Calculated properties

C3 Mo1 Si1 V1 (P3m1, #156) | DFT (r2SCAN) | volume 11 Å3/atom
Cl3 Na1 (R-3m, #166), -1% uniaxial strain along [1-100] | PET-OMat-S (machine-learned potential) | volume 31 Å3/atom